Relaxed structures from a DFT study of Ti substituting for Al at the coincidence interface of RuAl(110) with Si-terminated 3C-SiC(111)

They can include metastable forms and reference structures, such as a clean host or a free molecule. Learned potentials proposed many of the starting structures, and made any amorphous part.

A slab (Al77C80Ru78Si80Ti, net moment 21.9 μB), relaxed in r2SCAN with the first 66 atoms held:
316
Lattice="-8.9482 8.4365 0 -5.9655 -12.6547 0 0 0 33.66" pbc="T T F"
Si -3.815 -3.89 14.043
Si -0.074 -0.059 14.044
Si -10.504 2.497 14.022
Si -5.266 -9.76 14.102
Si -7.515 -7.658 14.121
Si -4.512 -6.818 14.068
Si -9.772 -5.571 14.098
Si -6.78 -4.674 14.054
Si -11.979 -3.455 14.092
Si -9.026 -2.583 14.074
Si -6.049 -1.75 14.074
Si -3.044 -0.958 14.117
Si -11.249 -0.465 14.066
Si -8.294 0.38 14.081
Si -5.274 1.254 14.079
Si -2.323 2.077 14.072
Si -7.533 3.328 14.097
Si -4.564 4.195 14.066
Si -9.776 5.386 14.07
Si -6.815 6.277 14.053
C -4.012 -8.504 14.644
C -8.513 -4.281 14.636
C -10.742 -2.168 14.622
C -6.299 4.602 14.642
C -7.003 -9.369 14.675
C -9.242 -7.257 14.709
C -3.278 -5.556 14.661
C -11.516 -5.171 14.701
C -5.529 -3.414 14.696
C -2.553 -2.675 14.686
C -7.768 -1.312 14.749
C -4.812 -0.457 14.726
C -10.011 0.809 14.672
C -7.011 1.589 14.706
C -4.04 2.533 14.726
C -9.258 3.713 14.658
C -8.579 6.693 14.696
C -6.235 -6.356 14.803
C -13.73 -3.068 14.751
C -1.851 0.372 14.762
Ru -6.372 -0.106 16.366
Ru -6.388 -4.475 16.504
Ru -9.369 -4.341 16.546
Ru -3.488 -0.151 16.487
Ru -0.463 -0.214 16.475
Ru -9.481 -8.559 16.567
Ru -6.478 -8.618 16.611
Ru -12.351 -4.352 16.628
Ru -3.326 -4.41 16.563
Ru -9.439 -0.077 16.608
Al -11.008 1.851 16.601
Al -7.975 -6.51 16.725
Al -10.937 -6.439 16.668
Al -4.968 -2.362 16.663
Al -13.923 -2.303 16.742
Al -2.024 -2.256 16.685
Al -10.909 -2.214 16.676
Al -7.884 -2.237 16.699
Ru -12.575 -0.149 16.739
Al -7.847 1.945 16.654
Al -4.851 2.02 16.721
Ru -6.439 4.141 16.685
Al -7.944 6.161 16.658
Al -7.885 -10.7 16.758
Al -4.991 -6.472 16.762
Ru -9.382 3.953 16.754
Si -5.339 -9.698 6.505
Si -7.563 -7.614 6.516
Si -4.584 -6.766 6.508
Si -9.772 -5.516 6.518
Si -6.808 -4.664 6.516
Si -3.834 -3.818 6.506
Si -9.021 -2.558 6.513
Si -6.063 -1.708 6.511
Si -3.092 -0.867 6.513
Si -11.297 -0.418 6.505
Si -0.132 -0.043 6.512
Si -8.303 0.399 6.507
Si -5.321 1.244 6.513
Si -2.346 2.087 6.515
Si -10.546 2.509 6.502
Si -7.563 3.347 6.508
Si -4.578 4.192 6.517
Si -9.808 5.454 6.509
Si -6.838 6.282 6.513
Si -12.039 -3.396 6.848
C -7.061 -9.309 7.135
C -4.078 -8.465 7.126
C -9.296 -7.203 7.14
C -6.314 -6.358 7.133
C -3.33 -5.513 7.117
C -11.532 -5.1 7.1
C -8.545 -4.248 7.138
C -5.564 -3.402 7.128
C -13.779 -2.98 7.09
C -2.586 -2.559 7.127
C -10.78 -2.133 7.093
C -7.797 -1.292 7.132
C -4.819 -0.448 7.133
C -1.842 0.394 7.137
C -10.039 0.814 7.122
C -7.056 1.657 7.125
C -4.073 2.503 7.138
C -9.296 3.764 7.121
C -6.313 4.609 7.131
C -8.556 6.716 7.134
Si -7.054 -9.308 9.035
Si -4.073 -8.467 9.031
Si -9.287 -7.206 9.04
Si -6.307 -6.364 9.035
Si -3.326 -5.519 9.017
Si -8.535 -4.254 9.043
Si -5.557 -3.409 9.028
Si -2.584 -2.568 9.027
Si -7.787 -1.298 9.031
Si -4.814 -0.454 9.033
Si -1.84 0.385 9.036
Si -10.036 0.813 9.023
Si -7.051 1.653 9.026
Si -4.067 2.498 9.039
Si -9.293 3.756 9.022
Si -6.313 4.6 9.03
Si -8.556 6.705 9.037
Si -11.528 -5.102 9.063
Si -13.775 -2.984 9.057
Si -10.773 -2.138 9.061
C -6.554 -11.006 9.648
C -11.027 -6.79 9.648
C -5.057 -5.105 9.64
C -13.27 -4.681 9.646
C -2.077 -4.261 9.637
C -12.514 -1.731 9.645
C -9.524 -0.883 9.638
C -11.771 1.224 9.636
C -8.784 2.065 9.641
C -5.802 2.912 9.648
C -8.044 5.014 9.648
C -8.781 -8.896 9.663
C -5.802 -8.059 9.659
C -8.041 -5.947 9.661
C -10.275 -3.838 9.659
C -7.288 -2.992 9.653
C -4.313 -2.146 9.653
C -1.337 -1.307 9.658
C -6.544 -0.036 9.657
C -3.565 0.803 9.663
Si -5.049 -5.112 11.534
Si -2.075 -4.268 11.533
Si -9.524 -0.886 11.546
Si -11.764 1.212 11.536
Si -8.777 2.057 11.541
Si -5.797 2.916 11.547
Si -6.544 -11.003 11.555
Si -8.778 -8.89 11.567
Si -5.79 -8.066 11.566
Si -11.028 -6.793 11.555
Si -8.032 -5.955 11.563
Si -13.264 -4.684 11.552
Si -10.27 -3.843 11.575
Si -7.284 -2.996 11.551
Si -4.31 -2.155 11.552
Si -12.502 -1.735 11.56
Si -1.335 -1.32 11.559
Si -6.543 -0.034 11.558
Si -3.561 0.801 11.564
Si -8.044 5.001 11.55
C -3.81 -3.849 12.146
C -11.251 -0.473 12.144
C -10.515 2.471 12.134
C -5.283 -9.77 12.176
C -7.514 -7.635 12.197
C -4.548 -6.798 12.164
C -9.773 -5.544 12.182
C -6.776 -4.696 12.16
C -12.014 -3.437 12.172
C -9.008 -2.576 12.165
C -6.039 -1.73 12.176
C -3.068 -0.897 12.201
C -0.092 -0.046 12.161
C -8.276 0.367 12.166
C -5.286 1.23 12.178
C -2.311 2.06 12.175
C -7.527 3.307 12.17
C -4.55 4.178 12.154
C -9.775 5.424 12.16
C -6.808 6.278 12.154
Ru -6.447 -10.724 18.744
Al -7.957 -8.585 18.705
Ru -12.397 -6.479 18.738
Ru -3.46 -6.506 18.74
Ru -9.441 -6.446 18.728
Al -13.896 -4.379 18.742
Al -7.914 -4.361 18.677
Al -4.935 -4.38 18.68
Ru -9.409 -2.262 18.696
Ru -6.424 -2.258 18.669
Ru -12.41 -2.238 18.727
Ru -3.474 -2.239 18.697
Al -10.872 -0.157 18.745
Al -4.962 -0.155 18.697
Al -1.944 -0.174 18.73
Al -7.914 -0.148 18.703
Ru -3.438 1.926 18.742
Ru -9.436 1.998 18.668
Ru -6.419 1.952 18.696
Al -4.901 4.067 18.749
Ru -9.423 6.146 18.676
Al -5.021 -8.596 18.825
Ru -6.464 -6.478 18.766
Al -10.939 -4.347 18.759
Al -10.988 4.076 18.793
Al -7.886 4.071 18.832
Ru -9.41 -8.591 20.84
Ru -9.415 -4.359 20.834
Ru -6.44 -4.363 20.813
Ru -3.484 -4.37 20.846
Al -13.901 -2.262 20.849
Al -10.907 -2.255 20.83
Al -7.923 -2.254 20.818
Al -4.964 -2.256 20.816
Al -1.969 -2.268 20.817
Ru -3.458 -0.163 20.838
Ru -0.472 -0.168 20.838
Ru -9.411 -0.142 20.825
Ru -6.44 -0.15 20.814
Al -10.907 1.959 20.831
Al -7.937 1.963 20.817
Al -4.943 1.951 20.844
Al -7.924 6.163 20.824
Al -7.93 -10.717 20.859
Ru -6.474 -8.596 20.869
Al -10.913 -6.477 20.851
Al -7.95 -6.47 20.854
Al -4.952 -6.486 20.856
Ru -12.411 -4.374 20.852
Ru -12.402 -0.149 20.855
Ru -9.433 4.066 20.853
Ru -6.417 4.058 20.86
Al -10.909 -4.369 22.945
Al -7.926 -4.368 22.94
Al -4.965 -4.378 22.949
Ru -9.42 -2.259 22.946
Ru -3.472 -2.266 22.934
Al -10.907 -0.15 22.942
Al -7.928 -0.151 22.936
Al -4.955 -0.152 22.939
Al -7.928 4.061 22.945
Ru -9.415 6.17 22.938
Ru -6.439 -10.705 22.967
Al -7.943 -8.594 22.972
Al -4.953 -8.59 22.952
Ru -12.412 -6.48 22.965
Ru -9.424 -6.477 22.964
Ru -6.446 -6.482 22.96
Ru -3.455 -6.479 22.96
Al -13.899 -4.371 22.953
Ru -12.403 -2.261 22.953
Ru -6.438 -2.26 22.953
Al -1.967 -0.162 22.951
Ru -3.459 1.949 22.964
Ru -9.421 1.958 22.954
Ru -6.441 1.955 22.952
Al -10.921 4.067 22.953
Al -4.938 4.066 22.957
Ru -12.405 -4.373 25.045
Ru -9.42 -4.371 25.044
Ru -6.441 -4.37 25.047
Ru -12.405 -0.152 25.045
Ru -9.423 -0.159 25.04
Ru -6.438 -0.163 25.042
Ru -6.446 4.073 25.047
Al -7.934 -10.689 25.067
Ru -9.426 -8.588 25.059
Ru -6.44 -8.593 25.055
Al -10.909 -6.478 25.062
Al -7.931 -6.481 25.062
Al -4.963 -6.493 25.06
Ru -3.466 -4.394 25.052
Al -13.884 -2.252 25.063
Al -10.913 -2.264 25.052
Al -7.937 -2.265 25.051
Al -4.943 -2.267 25.065
Ti -1.971 -2.263 25.091
Ru -3.468 -0.133 25.052
Ru -0.47 -0.133 25.056
Al -10.912 1.945 25.058
Al -7.918 1.941 25.059
Al -4.965 1.968 25.063
Ru -9.415 4.042 25.053
Al -7.943 6.177 25.072
Al -7.93 -8.604 27.139
Al -4.946 -8.591 27.136
Ru -12.392 -6.485 27.149
Al -13.878 -4.372 27.136
Al -10.909 -4.377 27.129
Al -7.937 -4.372 27.133
Al -4.967 -4.374 27.136
Ru -6.458 -2.262 27.144
Al -4.965 -0.154 27.137
Al -10.913 -0.142 27.126
Al -7.939 -0.148 27.129
Ru -9.425 1.967 27.149
Al -7.92 4.064 27.139
Al -4.949 4.054 27.14
Ru -6.435 -10.709 27.159
Ru -9.416 -6.487 27.16
Ru -6.445 -6.484 27.163
Ru -3.46 -6.473 27.151
Ru -12.396 -2.261 27.156
Ru -9.43 -2.26 27.152
Ru -3.483 -2.264 27.192
Al -1.968 -0.164 27.156
Ru -3.457 1.942 27.157
Ru -6.444 1.951 27.161
Al -10.917 4.075 27.153
Ru -9.405 6.175 27.192
